We ran r2SCAN+U on the P(2p3/2) photoemission peak of ferrous pyrophosphate [P-1] and found that its core-electron binding energy (CEBE) measured from the VB top is 134.86 eV. We ran r2SCAN+rVV10 and r2SCAN on LiBrO4·3H2O [P63mc] (remark: signs depend on the cell's orientation) and found that its e15 component of the piezoelectric stress tensor is 0.01 C/m2, its e31 component of the piezoelectric stress tensor is -0.06 C/m2 and its e33 component of the piezoelectric stress tensor is -0.13 C/m2. When electrons in the conduction band of Cu2CsCl3 [Cmcm] is calculated with r2SCAN+SOC, the thermopower at room temperature for a doping level of 1e+18 cm⁻³ is -380 uV/K, the thermopower at room temperature for a doping level of 1e+19 cm⁻³ is -192 uV/K and the thermopower at room temperature for a doping level of 1e+20 cm⁻³ is -58 uV/K. We ran r2SCAN+U on Mn2Ca3Si3O12 [I41/a] (absolute temperature 600 K) and found that its lattice thermal conductivity along the a axis within a single 100 nm grain is 2.0 W/m·K, its lattice thermal conductivity κ_L of an individual 100 nm crystallite along the b axis is 2.0 W/m·K and its single-grain lattice thermal conductivity κ_l (c axis, 100 nm grain) is 2.0 W/m·K. We ran r2SCAN+SOC on electrons in the conduction band of magnesium oxide and found that its thermopower at room temperature for a doping level of 1e+18 cm⁻³ is -365 uV/K, its thermopower at room temperature for a doping level of 1e+19 cm⁻³ is -179 uV/K and its thermopower at room temperature for a doping level of 1e+20 cm⁻³ is -52 uV/K. When holes in elpasolite cesium sodium yttrium chloride is calculated with HSE06+SOC, the thermopower at room temperature for a doping level of 1e+18 cm⁻³ is 731 uV/K, the thermopower at room temperature for a doping level of 1e+19 cm⁻³ is 533 uV/K, the thermopower at room temperature for a doping level of 1e+20 cm⁻³ is 336 uV/K and the thermopower at room temperature for a doping level of 1e+21 cm⁻³ is 145 uV/K. When electrons in the conduction band of GaScO3 [R-3] is calculated with HSE06+SOC, the thermopower at room temperature for a doping level of 1e+18 cm⁻³ is -762 uV/K, the thermopower at room temperature for a doping level of 1e+19 cm⁻³ is -564 uV/K, the thermopower at room temperature for a doping level of 1e+20 cm⁻³ is -367 uV/K and the thermopower at room temperature for a doping level of 1e+21 cm⁻³ is -181 uV/K. When Mn3MgCuO8 [Cm] is calculated with r2SCAN+U and HSE06, the maximum longitudinal piezoelectric modulus e is 0.46 C/m2, the maximum longitudinal piezoelectric strain constant is 3.2 pC/N, the largest piezoelectric shear constant d is 5.7 pC/N, the absolute value of the hydrostatic piezoelectric modulus d_h is 1.8 pC/N, the longitudinal piezoelectric g constant maximised over direction is 29.9 mV m/N and the largest squared thickness coupling factor is 1.0 %.